Computed values

With r²SCAN, we obtain for Ta2Ge (space group I4/mcm) a lattice constant a of 6.191 Å, a lattice constant c of 5.239 Å, a density of 14.37 g/cm³, a mean distance to the nearest neighbour of 2.651 Å and a shortest distance between two atoms of 2.619 Å.
With r²SCAN, we obtain for a substitutional cadmium impurity at the palladium site (next to 2 Ga, 2 Ge and 7 Pd) in Pd₈GaGe₂ (space group Immm) (12.5% Cd substitution) a lattice constant a of 3.747 Å, a lattice constant b of 7.473 Å, a lattice constant c of 12.38 Å, a mean distance from the doped site to its 11 nearest neighbours of 2.963 Å and a change in volume per atom of 4.746 %.
With r²SCAN, we obtain for Y₃Sb₂S (space group P-3m1) a lattice constant a of 4.238 Å, a lattice constant c of 10.36 Å, a density of 5.590 g/cm³, a mean distance to the nearest neighbour of 2.968 Å and a shortest distance between two atoms of 2.887 Å.
With PBEsol, we obtain for a substitutional vanadium impurity at the titanium site in TiCoPtAl (space group I-4m2) (site fraction 1/8) a lattice constant a of 3.892 Å, a lattice constant c of 7.037 Å, a mean distance from the doped site to its 12 nearest neighbours of 2.646 Å and a change in volume per atom of -0.482 %.
Calculations on a substitutional germanium impurity at the magnesium site in zincblende MgSe (site fraction 1/27) with r²SCAN yield a lattice constant a of 5.962 Å, a mean distance from the doped site to its 4 nearest neighbours of 2.707 Å and a change in volume per atom of 0.737 %.
Calculations on Si substituting for In (site 1 of 2) in In2GaAl3P6 (space group C2) (1 in 6) with r²SCAN yield a lattice constant a of 5.589 Å, a lattice constant b of 16.75 Å, a lattice constant c of 5.564 Å, a mean distance from the doped site to its 4 nearest neighbours of 2.308 Å and a change in volume per atom of -1.813 %.
Calculations on Zn substituting for Au (site 4 of 4) in Ba2Au5As3 (space group C222) (1 in 15) with PBEsol yield a lattice constant a of 6.942 Å, a lattice constant b of 6.966 Å, a lattice constant c of 9.567 Å, a mean distance from the doped site to its 5 nearest neighbours of 2.578 Å and a change in volume per atom of -0.508 %.
With r²SCAN, we obtain for Sc₅As₄S (space group I4/m) a lattice constant a of 8.578 Å and a lattice constant c of 5.425 Å.
Calculations on a substitutional cobalt impurity at the tantalum site in orthorhombic LaTaO₄ (site fraction 1/4) with HSE06 yield a lattice constant a of 3.903 Å, a lattice constant b of 14.61 Å, a lattice constant c of 5.562 Å, a mean distance from the doped site to its 6 nearest neighbours of 1.876 Å and a change in volume per atom of -3.579 %.
With r²SCAN, we obtain for a substitutional strontium impurity at the lanthanum site in La₂Ni₂GeAs (space group P-6m2) (site fraction 1/8) a lattice constant a of 4.138 Å, a lattice constant c of 8.501 Å, a mean distance from the doped site to its 12 nearest neighbours of 3.220 Å and a change in volume per atom of 0.448 %.
With r²SCAN, we obtain for a substitutional lanthanum impurity at the calcium site in ordered Sr₀.₇₅Ca₀.₂₅Zn (space group P4/mmm) (site fraction 1/4) a lattice constant a of 3.841 Å, a lattice constant c of 15.27 Å, a mean distance from the doped site to its 8 nearest neighbours of 3.175 Å and a change in volume per atom of 0.437 %.
Calculations on Ti3Ru3Ni2Al2 (space group Amm2) with r²SCAN yield a lattice constant a of 3.103 Å, a lattice constant b of 4.161 Å, a lattice constant c of 20.91 Å, a density of 7.606 g/cm³, a mean distance to the nearest neighbour of 2.572 Å and a shortest distance between two atoms of 2.525 Å.
With r²SCAN, we obtain for a substitutional copper impurity at the tin site in rutile SnO₂ (site fraction 1/8) a lattice constant a of 4.733 Å, a lattice constant c of 3.166 Å, a mean distance from the doped site to its 6 nearest neighbours of 1.975 Å and a change in volume per atom of -2.218 %.
With HSE06, we obtain for MgH₄O₂I₂ (space group C2/m) a lattice constant a of 10.08 Å, a lattice constant b of 9.087 Å and a lattice constant c of 4.260 Å.
Calculations on a substitutional antimony impurity at the silicon site in B2 FeSi (site fraction 1/16) with r²SCAN yield a lattice constant a of 2.756 Å, a mean distance from the doped site to its 8 nearest neighbours of 2.449 Å and a change in volume per atom of 3.208 %.
Calculations on a substitutional platinum impurity at the nickel site in Ni₂PTe₂ (space group P6₃/mmc) (site fraction 1/12) with r2SCAN+D3(BJ) yield a lattice constant a of 3.607 Å, a lattice constant c of 17.35 Å, a mean distance from the doped site to its 7 nearest neighbours of 2.557 Å and a change in volume per atom of 1.324 %.
Calculations on In₂GaAs₂Sb (space group I-4m2) with r²SCAN yield a lattice constant a of 4.314 Å and a lattice constant c of 18.44 Å.
Calculations on Fe₂PtPd (space group P2/m) with PBEsol yield a lattice constant a of 5.363 Å, a lattice constant b of 2.680 Å and a lattice constant c of 7.878 Å.
With r²SCAN, we obtain for a substitutional hydrogen impurity at the oxygen site (3-fold site) in LaAlGeO₅ (space group C2/c) (site fraction 1/20) a lattice constant a of 6.655 Å, a lattice constant b of 8.956 Å, a lattice constant c of 6.962 Å, a mean distance from the doped site to its 2 nearest neighbours of 1.882 Å and a change in volume per atom of 0.844 %.
Calculations on a two-dimensional crystal of PdGeSe₄ with r²SCAN yield a lattice constant a of 3.636 Å, a lattice constant b of 6.277 Å and a height between the outermost atoms of 2.895 Å.
With r²SCAN, we obtain for In substituting for Bi in a sheet of Pd5BiSe2 (1 in 4) a lattice constant a of 4.115 Å, a height between the outermost atoms of 6.770 Å, a mean distance from the doped site to its 12 nearest neighbours of 2.844 Å and a change in area per atom of -2.862 %.
With r²SCAN, we obtain for a substitutional aluminum impurity at the silicon site (site 3 of 3) in Co₂Ni₃Si₁₀ (space group I4/mmm) (5% Al substitution) a lattice constant a of 3.788 Å, a lattice constant c of 26.69 Å, a mean distance from the doped site to its 4 nearest neighbours of 2.365 Å and a change in volume per atom of 0.662 %.
Calculations on HfTaTi₂Se₈ (space group Cm) with r2SCAN+D3(BJ) yield a lattice constant a of 13.78 Å, a lattice constant b of 3.580 Å, a lattice constant c of 12.41 Å, a density of 6.607 g/cm³, a mean distance to the nearest neighbour of 2.563 Å and a β of the conventional cell of 116.8 °.
With r²SCAN, we obtain for ε-Fe₅Al₈ a lattice constant a of 8.775 Å.